Relaxed structures from a DFT study of Ru(Me-amd)(CO) adsorbed on Ru(10-15) precovered with 11.8 O per nm²

They can include metastable forms and reference structures, such as a clean host or a free molecule. Learned potentials proposed many of the starting structures, and made any amorphous part.

A slab (C5H9N2O17Ru81), relaxed in rev-vdW-DF2 with the first 40 atoms held:
114
Lattice="12.5651 0 0 -1.1695 10.7792 0 0 0 25" pbc="T T F"
Ru 6.883 0.747 6
Ru 6.591 3.442 6
Ru 6.299 6.136 6
Ru 6.006 8.831 6
Ru 0.308 0.034 6.134
Ru 0.016 2.728 6.134
Ru -0.276 5.423 6.134
Ru -0.569 8.118 6.134
Ru 4.544 1.856 6.803
Ru 4.252 4.551 6.803
Ru 3.96 7.246 6.803
Ru 3.667 9.941 6.803
Ru 10.535 1.143 6.937
Ru 10.242 3.838 6.937
Ru 9.95 6.533 6.937
Ru 9.657 9.227 6.937
Ru 2.498 0.271 7.607
Ru 2.205 2.966 7.607
Ru 1.913 5.661 7.607
Ru 1.621 8.355 7.607
Ru 8.196 2.252 7.741
Ru 7.903 4.947 7.741
Ru 7.611 7.642 7.741
Ru 7.318 10.337 7.741
Ru 0.159 1.381 8.411
Ru -0.134 4.075 8.411
Ru -0.426 6.77 8.411
Ru -0.718 9.465 8.411
Ru 6.149 0.667 8.544
Ru 5.857 3.362 8.544
Ru 5.564 6.057 8.544
Ru 5.272 8.752 8.544
Ru 10.385 2.49 9.214
Ru 10.092 5.185 9.214
Ru 9.8 7.88 9.214
Ru 9.508 10.574 9.214
Ru 3.81 1.777 9.348
Ru 3.518 4.471 9.348
Ru 3.225 7.166 9.348
Ru 2.933 9.861 9.348
Ru 8.365 0.905 9.981
Ru 8.072 3.599 9.999
Ru 7.766 6.299 9.992
Ru 7.483 8.996 10.001
Ru 1.749 0.208 10.13
Ru 1.46 2.867 10.132
Ru 1.15 5.59 10.105
Ru 0.858 8.262 10.106
Ru 5.966 1.999 10.813
Ru 5.648 4.705 10.828
Ru 5.369 7.401 10.811
Ru 5.09 10.109 10.82
Ru 11.987 1.303 10.915
Ru 11.701 3.997 10.936
Ru 11.395 6.69 10.917
Ru 11.122 9.386 10.938
Ru 3.997 0.437 11.645
Ru 3.686 3.132 11.624
Ru 3.402 5.821 11.633
Ru 3.091 8.509 11.62
Ru 9.694 2.43 11.812
Ru 9.389 5.106 11.81
Ru 9.101 7.806 11.804
Ru 8.819 10.485 11.808
Ru 1.28 4.28 12.38
Ru 0.961 6.922 12.411
Ru 0.715 9.578 12.386
Ru 1.536 1.525 12.497
Ru 7.242 3.533 12.47
Ru 6.921 6.218 12.526
Ru 6.648 8.874 12.531
Ru 7.525 0.811 12.584
O 9.412 1.022 13.21
Ru 11.916 2.782 13.219
O 9.007 3.712 13.235
O 8.744 6.397 13.208
O 8.456 9.092 13.223
Ru 11.068 10.622 13.213
O 2.9 0.273 13.315
O 2.581 3.047 13.283
Ru 11.62 5.34 13.28
O 2.269 5.724 13.32
Ru 4.753 7.32 13.319
Ru 11.335 8.062 13.289
O 1.987 8.377 13.316
Ru 5.441 1.921 13.372
Ru 5.13 4.647 13.414
Ru 4.535 10.1 13.37
O 0.434 1.416 14.212
O 6.658 0.705 14.456
O 11.209 6.664 14.603
O 5.242 3.254 14.711
O 11.497 3.922 14.652
O 4.549 8.701 14.743
O 10.992 9.43 14.669
O 4.867 6.049 14.836
Ru 6.216 7.539 15.416
H 7.443 10.719 15.744
H 7.53 4.506 15.785
H 9.259 4.947 15.823
N 7.899 6.544 15.984
N 7.815 8.687 16.005
C 8.267 5.174 16.25
C 8.573 7.64 16.348
H 9.109 10.314 16.254
C 8.045 10.059 16.382
H 10.495 8.492 16.723
H 10.392 6.74 17.023
C 5.483 7.634 17.105
C 9.851 7.689 17.105
H 8.288 4.96 17.333
H 7.758 10.244 17.434
O 4.934 7.7 18.118
H 9.636 7.891 18.168

A slab (C5H9N2O17Ru81), relaxed in rev-vdW-DF2 with the first 40 atoms held:
114
Lattice="12.5651 0 0 -1.1695 10.7792 0 0 0 25" pbc="T T F"
Ru 6.883 0.747 6
Ru 6.591 3.442 6
Ru 6.299 6.136 6
Ru 6.006 8.831 6
Ru 0.308 0.034 6.134
Ru 0.016 2.728 6.134
Ru -0.276 5.423 6.134
Ru -0.569 8.118 6.134
Ru 4.544 1.856 6.803
Ru 4.252 4.551 6.803
Ru 3.96 7.246 6.803
Ru 3.667 9.941 6.803
Ru 10.535 1.143 6.937
Ru 10.242 3.838 6.937
Ru 9.95 6.533 6.937
Ru 9.657 9.227 6.937
Ru 2.498 0.271 7.607
Ru 2.205 2.966 7.607
Ru 1.913 5.661 7.607
Ru 1.621 8.355 7.607
Ru 8.196 2.252 7.741
Ru 7.903 4.947 7.741
Ru 7.611 7.642 7.741
Ru 7.318 10.337 7.741
Ru 0.159 1.381 8.411
Ru -0.134 4.075 8.411
Ru -0.426 6.77 8.411
Ru -0.718 9.465 8.411
Ru 6.149 0.667 8.544
Ru 5.857 3.362 8.544
Ru 5.564 6.057 8.544
Ru 5.272 8.752 8.544
Ru 10.385 2.49 9.214
Ru 10.092 5.185 9.214
Ru 9.8 7.88 9.214
Ru 9.508 10.574 9.214
Ru 3.81 1.777 9.348
Ru 3.518 4.471 9.348
Ru 3.225 7.166 9.348
Ru 2.933 9.861 9.348
Ru 8.355 0.914 9.978
Ru 8.067 3.597 9.994
Ru 7.772 6.291 9.98
Ru 7.492 8.993 9.986
Ru 1.745 0.206 10.116
Ru 1.461 2.869 10.127
Ru 1.149 5.587 10.098
Ru 0.863 8.259 10.102
Ru 5.995 2.014 10.821
Ru 5.695 4.703 10.824
Ru 5.371 7.383 10.806
Ru 5.078 10.11 10.806
Ru 11.975 1.312 10.909
Ru 11.679 3.984 10.923
Ru 11.391 6.696 10.921
Ru 11.127 9.391 10.954
Ru 3.563 3.106 11.548
Ru 3.988 0.44 11.644
Ru 3.09 8.506 11.631
Ru 3.392 5.816 11.681
Ru 9.682 2.436 11.801
Ru 9.351 5.1 11.792
Ru 9.113 7.813 11.799
Ru 8.84 10.48 11.8
Ru 1.272 4.235 12.32
Ru 1.503 1.606 12.45
Ru 0.955 6.943 12.424
Ru 6.71 8.91 12.443
Ru 0.716 9.575 12.374
Ru 7.55 0.789 12.578
Ru 7.205 3.507 12.649
Ru 6.941 6.241 12.574
O 9.433 1.02 13.192
Ru 11.941 2.767 13.232
O 9.069 3.717 13.222
Ru 11.611 5.336 13.203
O 8.804 6.419 13.194
O 8.47 9.096 13.237
Ru 11.084 10.658 13.239
O 2.836 0.357 13.275
Ru 4.812 7.314 13.327
Ru 11.347 8.107 13.317
O 2.006 8.39 13.329
Ru 4.525 10.06 13.323
O 2.23 5.625 13.364
Ru 5.436 1.814 13.467
O 3.973 3.153 13.504
Ru 5.109 4.785 13.47
O 0.512 1.457 14.217
O 6.686 0.678 14.424
O 6.086 6.163 14.43
O 6.304 3.413 14.457
O 4.56 8.678 14.637
O 11.746 4.026 14.731
O 11.341 6.637 14.677
O 11.154 9.435 14.693
Ru 0.367 5.582 15.516
H 2.434 2.819 15.622
H 0.98 8.834 15.936
N 2.149 4.803 16.205
N 1.748 6.914 16.162
H 2.729 8.768 16.279
C 2.692 3.493 16.452
H 3.789 3.521 16.549
C 2.673 5.994 16.487
C 1.753 8.312 16.515
H 4.422 7.212 16.672
H 4.719 5.47 16.902
C -0.513 5.486 17.09
C 4.007 6.284 17.086
H 2.267 3.063 17.377
H 1.537 8.459 17.59
O 11.443 5.433 18.074
H 3.905 6.411 18.176

A slab (C5H9N2O17Ru81), relaxed in rev-vdW-DF2 with the first 40 atoms held:
114
Lattice="12.5651 0 0 -1.1695 10.7792 0 0 0 25" pbc="T T F"
Ru 6.883 0.747 6
Ru 6.591 3.442 6
Ru 6.299 6.136 6
Ru 6.006 8.831 6
Ru 0.308 0.034 6.134
Ru 0.016 2.728 6.134
Ru -0.276 5.423 6.134
Ru -0.569 8.118 6.134
Ru 4.544 1.856 6.803
Ru 4.252 4.551 6.803
Ru 3.96 7.246 6.803
Ru 3.667 9.941 6.803
Ru 10.535 1.143 6.937
Ru 10.242 3.838 6.937
Ru 9.95 6.533 6.937
Ru 9.657 9.227 6.937
Ru 2.498 0.271 7.607
Ru 2.205 2.966 7.607
Ru 1.913 5.661 7.607
Ru 1.621 8.355 7.607
Ru 8.196 2.252 7.741
Ru 7.903 4.947 7.741
Ru 7.611 7.642 7.741
Ru 7.318 10.337 7.741
Ru 0.159 1.381 8.411
Ru -0.134 4.075 8.411
Ru -0.426 6.77 8.411
Ru -0.718 9.465 8.411
Ru 6.149 0.667 8.544
Ru 5.857 3.362 8.544
Ru 5.564 6.057 8.544
Ru 5.272 8.752 8.544
Ru 10.385 2.49 9.214
Ru 10.092 5.185 9.214
Ru 9.8 7.88 9.214
Ru 9.508 10.574 9.214
Ru 3.81 1.777 9.348
Ru 3.518 4.471 9.348
Ru 3.225 7.166 9.348
Ru 2.933 9.861 9.348
Ru 8.354 0.911 10
Ru 8.082 3.6 9.996
Ru 7.758 6.288 10.008
Ru 7.476 8.99 9.996
Ru 1.745 0.195 10.115
Ru 1.463 2.884 10.128
Ru 1.161 5.568 10.117
Ru 0.856 8.274 10.105
Ru 5.989 2.008 10.801
Ru 5.694 4.711 10.806
Ru 5.359 7.387 10.814
Ru 5.084 10.108 10.813
Ru 11.986 1.307 10.927
Ru 11.682 3.987 10.923
Ru 11.4 6.689 10.925
Ru 11.104 9.383 10.928
Ru 3.983 0.432 11.615
Ru 3.371 5.811 11.616
Ru 3.085 8.517 11.624
Ru 3.648 3.12 11.664
Ru 9.674 2.409 11.811
Ru 9.394 5.112 11.812
Ru 9.114 7.811 11.802
Ru 8.811 10.495 11.813
Ru 1.551 1.589 12.37
Ru 1.246 4.162 12.364
Ru 0.961 6.963 12.385
Ru 0.68 9.574 12.388
Ru 6.652 8.871 12.51
Ru 7.478 0.79 12.585
Ru 7.234 3.535 12.593
Ru 6.91 6.233 12.563
O 9.318 1.008 13.204
O 9.067 3.711 13.211
O 8.738 6.401 13.205
O 8.454 9.096 13.213
O 2.809 0.349 13.268
Ru 11.978 2.64 13.272
Ru 5.071 4.549 13.313
Ru 11.644 5.386 13.252
O 2.205 5.627 13.264
Ru 4.723 7.354 13.304
Ru 11.348 8.04 13.285
O 2.002 8.393 13.344
Ru 11.067 10.739 13.257
Ru 5.39 2.024 13.386
Ru 4.516 10.009 13.368
O 3.658 3.04 13.713
O 6.479 0.732 14.418
O 6.339 3.468 14.455
O 11.845 1.277 14.613
O 11.532 3.978 14.571
O 11.228 6.665 14.625
O 10.928 9.37 14.604
O 4.772 5.965 14.699
O 4.642 8.651 14.819
Ru 6.248 7.392 15.351
H 7.081 10.616 15.738
H 7.862 4.448 15.841
N 7.739 8.649 15.944
H 8.851 10.43 15.872
H 9.524 5.072 16.013
N 8.007 6.521 15.969
C 7.88 10.056 16.238
C 8.478 5.207 16.337
C 8.576 7.678 16.322
H 10.318 8.792 16.846
H 10.523 7.025 16.909
C 5.542 7.124 17.044
C 9.826 7.847 17.106
H 7.811 10.25 17.324
H 8.421 5.045 17.429
O 5.016 6.922 18.049
H 9.582 7.858 18.183

A slab (O16Ru80), relaxed in rev-vdW-DF2 with the first 40 atoms held:
96
Lattice="12.5651 0 0 -1.1695 10.7792 0 0 0 25" pbc="T T F"
Ru 6.883 0.747 6
Ru 6.591 3.442 6
Ru 6.299 6.136 6
Ru 6.006 8.831 6
Ru 0.308 0.034 6.134
Ru 0.016 2.728 6.134
Ru -0.276 5.423 6.134
Ru -0.569 8.118 6.134
Ru 4.544 1.856 6.803
Ru 4.252 4.551 6.803
Ru 3.96 7.246 6.803
Ru 3.667 9.941 6.803
Ru 10.535 1.143 6.937
Ru 10.242 3.838 6.937
Ru 9.95 6.533 6.937
Ru 9.657 9.227 6.937
Ru 2.498 0.271 7.607
Ru 2.205 2.966 7.607
Ru 1.913 5.661 7.607
Ru 1.621 8.355 7.607
Ru 8.196 2.252 7.741
Ru 7.903 4.947 7.741
Ru 7.611 7.642 7.741
Ru 7.318 10.337 7.741
Ru 0.159 1.381 8.411
Ru -0.134 4.075 8.411
Ru -0.426 6.77 8.411
Ru -0.718 9.465 8.411
Ru 6.149 0.667 8.544
Ru 5.857 3.362 8.544
Ru 5.564 6.057 8.544
Ru 5.272 8.752 8.544
Ru 10.385 2.49 9.214
Ru 10.092 5.185 9.214
Ru 9.8 7.88 9.214
Ru 9.508 10.574 9.214
Ru 3.81 1.777 9.348
Ru 3.518 4.471 9.348
Ru 3.225 7.166 9.348
Ru 2.933 9.861 9.348
Ru 8.363 0.907 9.974
Ru 8.075 3.595 10
Ru 7.772 6.297 9.988
Ru 7.493 9 9.997
Ru 1.748 0.206 10.125
Ru 1.458 2.866 10.129
Ru 1.153 5.591 10.104
Ru 0.859 8.261 10.104
Ru 5.967 1.997 10.813
Ru 5.643 4.701 10.829
Ru 5.356 7.397 10.825
Ru 5.085 10.111 10.812
Ru 11.988 1.301 10.91
Ru 11.701 3.994 10.936
Ru 11.396 6.689 10.914
Ru 11.12 9.389 10.94
Ru 3.99 0.438 11.639
Ru 3.683 3.134 11.627
Ru 3.418 5.832 11.649
Ru 3.107 8.501 11.628
Ru 9.701 2.423 11.813
Ru 9.393 5.106 11.811
Ru 9.101 7.805 11.813
Ru 8.826 10.492 11.812
Ru 1.279 4.283 12.379
Ru 0.963 6.918 12.409
Ru 0.714 9.581 12.385
Ru 1.536 1.518 12.49
Ru 7.24 3.522 12.479
Ru 6.93 6.205 12.482
Ru 6.658 8.895 12.476
Ru 7.522 0.816 12.587
O 9.42 1.021 13.211
Ru 11.916 2.784 13.225
O 9.012 3.711 13.223
O 8.719 6.398 13.212
O 8.431 9.088 13.223
Ru 11.063 10.613 13.228
O 2.9 0.278 13.316
O 2.569 3.041 13.281
Ru 11.618 5.356 13.289
O 2.265 5.719 13.32
Ru 11.336 8.042 13.292
O 1.979 8.38 13.308
Ru 5.43 1.915 13.359
Ru 5.134 4.641 13.401
Ru 4.843 7.35 13.401
Ru 4.542 10.076 13.355
O 0.434 1.412 14.204
O 6.648 0.72 14.445
O 11.528 3.923 14.645
O 11.187 6.666 14.61
O 5.21 3.23 14.7
O 4.94 5.991 14.74
O 4.606 8.745 14.698
O 10.969 9.419 14.654
